Simulation summary

Formula	Space group	Theory	Remark	Result	lab value
In6AlP4As3	R3m	GFN1-xTB (tight binding)	-	elastic constant C44 15.64 GPa	-
wurtzite mercuric sulfide	P63mc	PBE	doubtful	elastic constant C44 12.70 GPa; Poisson's ratio (Hill average) 0.366; longitudinal speed of sound in a polycrystal 3.134 km/s; transverse speed of sound in a polycrystal 1.441 km/s; elastic Debye temperature 161.0 K	HgS (cinnabar, P3121): longitudinal speed of sound = 2.4 km/s, transverse speed of sound = 1.27 km/s; HgS (phase not stated): Debye temperature = 152 K (calorimetric, extrapolated to 0 K)
B2NP	P-6m2	PBE+D3(BJ)	-	elastic constant C44 9.23 GPa; Poisson's ratio (Hill average) 0.288	-
hexagonal gadolinia	-	PET-OMat-S+D3(BJ) (machine-learned potential)	-	elastic constant C44 73.83 GPa	-